Computed values

2H-molybdenum diselenide [P6_3/mmc, no. 194], Ir substitutional on Mo by HSE06 (remark: this charge state isn't settled) => nearest-neighbor Ir-Se distance (charge state -2) 2.39 Å, off-center displacement of Ir (charge state -2) 0.68 Å